First-principles data

crystal & space group & case & functional & remark & result & experiment \\
\hline
Al1 Ti2 & I4/mmm & - & HISS+SOC & - & density of states N(E) averaged over approximately E$_F$ ± 0.2 eV 0.341 states/eV per atom; average v$_F$ 5.719 10⁵ m/s & - \\
Mg1 N1 Sc2 & P6$_3$/mmc & - & DFT-r2SCAN & - & density of states N(E) averaged over approximately E$_F$ ± 0.2 eV 0.945 states/eV per atom & - \\
Ag1 Mo1 Pt1 & I4mm & - & DFT-HSE06 & - & density of states N(E) averaged over approximately E$_F$ ± 0.2 eV 0.458 states/eV per atom; average v$_F$ 6.277 10⁵ m/s & - \\
Cu1 Sr1 & R-3m & -1% strain applied along the [0001] axis & DFT-PBEsol & - & density of states N(E) averaged over approximately E$_F$ ± 0.2 eV 0.561 states/eV per atom; average v$_F$ 4.759 10⁵ m/s; strain energy E$_s$ 0.329 meV/atom; uniaxial normal stress (compression negative) -0.328 GPa & - \\
MoCu2Ni & P4/mmm & - & HSE12s & doubtful: a missing or small moment may come from starting with too little spin, or none & density of states N(E) averaged over approximately E$_F$ ± 0.2 eV 0.662 states/eV per atom; average v$_F$ 4.400 10⁵ m/s & - \\
TaNbCu3Ru3 & P4mm & in the TaNbCu3Al3 lattice & DFT-HSE06 & - & density of states N(E) averaged over approximately E$_F$ ± 0.2 eV 0.504 states/eV per atom & - \\
L10 TiAl & - & - & DFT-PBEsol & - & density of states N(E) averaged over approximately E$_F$ ± 0.2 eV 0.903 states/eV per atom; average v$_F$ 3.688 10⁵ m/s; Hill-averaged shear modulus G$_H$ 73.08 GPa; E$_{VRH}$ 182.4 GPa; second-order elastic constant C$_{11}$ 210.9 GPa; second-order elastic constant C$_{12}$ 61.25 GPa & TiAl (L1_0 (gamma), P4/mmm): Young's modulus = 176.9 GPa (polycrystal, 298 K, single-phase, composition off-stoichiometric, as extruded, tensile test); TiAl (γ, P4/mmm): shear modulus = 70.1 GPa \\
Nb1 Si2 & Cmcm & - & r²SCAN+SOC & - & density of states N(E) averaged over approximately E$_F$ ± 0.2 eV 0.379 states/eV per atom & - \\
HfAu & P4/nmm & on the lattice of TaAu & DFT-r2SCAN & - & density of states N(E) averaged over approximately E$_F$ ± 0.2 eV 0.487 states/eV per atom & - \\
Ag1 In3 La2 & P3m1 & under an applied pressure of 6 GPa & MS1 & - & density of states N(E) averaged over approximately E$_F$ ± 0.2 eV 0.236 states/eV per atom & - \\
C3 Mo1 Si1 Ti1 & P3m1 & - & DFT-HSE06 & - & density of states N(E) averaged over approximately E$_F$ ± 0.2 eV 0.290 states/eV per atom & - \\
Mo1 Se4 Ta1 & P-6m2 & constrained to the MoVSe$_4$ lattice & PBEsol+SOC & - & density of states N(E) averaged over approximately E$_F$ ± 0.2 eV 0.398 states/eV per atom & - \\
Ge1 N2 Zn1 & P6$_3$/mmc & - & DFT (LDA) & doubtful & density of states N(E) averaged over approximately E$_F$ ± 0.2 eV 0.376 states/eV per atom & - \\
ZrCdNAs & R-3m & - & DFT-PBEsol & - & density of states N(E) averaged over approximately E$_F$ ± 0.2 eV 0.188 states/eV per atom & - \\
YAuSi & P-6m2 & - & DFT-r2SCAN & doubtful: it relaxed to a cell whose proportions differ from the given one's by over 8% & density of states N(E) averaged over approximately E$_F$ ± 0.2 eV 0.486 states/eV per atom; average v$_F$ 5.349 10⁵ m/s; Hill-averaged shear modulus G$_H$ 50.19 GPa; E$_{VRH}$ 129.9 GPa; second-order elastic constant C$_{11}$ 216.4 GPa; second-order elastic constant C$_{12}$ 99.37 GPa & - \\
Pt1 S1 Se3 V1 & Pm & - & DFT-r2SCAN & - & density of states N(E) averaged over approximately E$_F$ ± 0.2 eV 0.074 states/eV per atom; spin polarization near E$_F$ 40.13 %; highest spin magnetic moment among all atomic sites 1.201 μB & - \\
ScPtAg & I4mm & - & rev-vdW-DF2 & - & density of states N(E) averaged over approximately E$_F$ ± 0.2 eV 0.516 states/eV per atom; average v$_F$ 4.539 10⁵ m/s & - \\
Au1 Pt1 Ru1 Ti1 & Pmmm & constrained to the TiRuIrPt lattice & AM05 & - & density of states N(E) averaged over approximately E$_F$ ± 0.2 eV 0.645 states/eV per atom; average v$_F$ 3.507 10⁵ m/s & - \\
Mg1 Nb2 Ni3 & P4/mmm & - & WC & - & density of states N(E) averaged over approximately E$_F$ ± 0.2 eV 0.711 states/eV per atom & - \\
Fe1 In1 Rh2 & P4/mmm & under an applied pressure of 12 GPa & DFT (LDA) & - & density of states N(E) averaged over approximately E$_F$ ± 0.2 eV 0.959 states/eV per atom; average v$_F$ 2.109 10⁵ m/s; spin polarization near E$_F$ -74.83 %; highest spin magnetic moment among all atomic sites 2.991 μB & - \\
SnTiGe2Te2 & P4mm & - & DFT (LDA) & - & density of states N(E) averaged over approximately E$_F$ ± 0.2 eV 0.436 states/eV per atom & - \\
Al3 Ru4 Zr1 & P4/mmm & - & LDA (VWN) & - & density of states N(E) averaged over approximately E$_F$ ± 0.2 eV 0.749 states/eV per atom & - \\
Ta2WAl3 & R-3m & - & DFT-r2SCAN & - & density of states N(E) averaged over approximately E$_F$ ± 0.2 eV 0.561 states/eV per atom; direction-averaged Drude plasma frequency 3.965 eV; intraband plasma energy for polarisation parallel to the basal plane 3.992 eV; intraband plasma frequency ω$_p$ (E ∥ c) 3.908 eV; directionally averaged resistivity–mean free path product 13.73 10⁻¹⁶ Ω m²; basal-plane ρλ 13.90 10⁻¹⁶ Ω m² & - \\
CSi3 & P2/m & - & mTASK & - & density of states N(E) averaged over approximately E$_F$ ± 0.2 eV 0.160 states/eV per atom & - \\
Co1 Mo1 Ru2 & P4/mmm & constrained to the TaRu$_2$Co lattice & DFT-r2SCAN & - & density of states N(E) averaged over approximately E$_F$ ± 0.2 eV 0.796 states/eV per atom; average v$_F$ 4.345 10⁵ m/s; spin polarization near E$_F$ -23.97 %; highest spin magnetic moment among all atomic sites 1.022 μB; direction-averaged Drude plasma frequency 6.114 eV; intraband plasma energy for polarisation parallel to the basal plane 6.028 eV & - \\
MoB & I41/amd & +1.6% biaxial strain in the (100) plane & HSE12 & - & density of states N(E) averaged over approximately E$_F$ ± 0.2 eV 0.243 states/eV per atom; strain energy E$_s$ 11.22 meV/atom; average in-plane normal stress (+ tensile, − compressive) 10.93 GPa & - \\
Ta$_2$Zr$_2$GeSi & P4mm & - & DFT-PBEsol & - & density of states N(E) averaged over approximately E$_F$ ± 0.2 eV 0.645 states/eV per atom & - \\
merenskyite (PdTe$_2$) & - & -2% strain applied along the [11-20] axis & DFT-r2SCAN & - & density of states N(E) averaged over approximately E$_F$ ± 0.2 eV 0.460 states/eV per atom; average v$_F$ 6.600 10⁵ m/s; strain energy E$_s$ 2.372 meV/atom; uniaxial normal stress (compression negative) -1.604 GPa & - \\
Ba1 Mn1 Sb1 & P4/nmm & - & DFT-HSE06 & not the ground state & density of states N(E) averaged over approximately E$_F$ ± 0.2 eV 0.406 states/eV per atom; spin polarization near E$_F$ -87.38 %; Hill-averaged shear modulus G$_H$ 19.27 GPa; E$_{VRH}$ 49.04 GPa; second-order elastic constant C$_{11}$ 78.43 GPa; second-order elastic constant C$_{12}$ 13.11 GPa & - \\
Ni1 Sn1 & P6$_3$/mmc & -0.75% strain applied along the [0001] axis & LDA (VWN) & - & density of states N(E) averaged over approximately E$_F$ ± 0.2 eV 0.521 states/eV per atom; average v$_F$ 7.080 10⁵ m/s & - \\
Al4 Pt1 & R-3m & - & r²SCAN-L & - & density of states N(E) averaged over approximately E$_F$ ± 0.2 eV 0.387 states/eV per atom & - \\
L12 TiAl3 & Pm-3m & +0.5% uniaxial strain along [110] & vdW-DF3-opt1 & - & density of states N(E) averaged over approximately E$_F$ ± 0.2 eV 0.589 states/eV per atom; average v$_F$ 5.177 10⁵ m/s; strain energy E$_s$ 0.225 meV/atom; uniaxial normal stress (compression negative) 0.909 GPa & - \\